HfSSe (Cm), sheet, 1 layer; PBE0@PBE; CBM depth below vacuum 4.32 eV